Simulation summary

β-gallium selenide (space group No. 194) (carriers: electrons, per-atom: 0.1) was studied in DFT-PBEsol, where its critical temperature for superconductivity at an electron doping concentration of 0.1 per atom equals 8.8 K, its anisotropic Tc at a doping of 0.1 electrons per atom equals 8.9 K, its λ at an electron doping of 0.1 e/atom equals 1.27 and its α²F-weighted log-average phonon energy with 0.1 extra electrons per atom equals 7.6 meV.

BaP3 (space group No. 12) (carriers: electrons, per-atom: 0.1) was studied in DFT-PBEsol, where its critical temperature for superconductivity at an electron doping concentration of 0.1 per atom equals 8.0 K, its anisotropic Tc at a doping of 0.1 electrons per atom equals 8.5 K, its λ at an electron doping of 0.1 e/atom equals 0.78 and its α²F-weighted log-average phonon energy with 0.1 extra electrons per atom equals 16.3 meV.

Within DFT-PBEsol, chalcopyrite zinc silicon arsenide (carriers: electrons, per-atom: 0.1) is found to have a critical temperature for superconductivity at an electron doping concentration of 0.1 per atom of 6.3 K, an anisotropic Tc at a doping of 0.1 electrons per atom of 6.4 K, a λ at an electron doping of 0.1 e/atom of 0.94 and an α²F-weighted log-average phonon energy with 0.1 extra electrons per atom of 8.9 meV.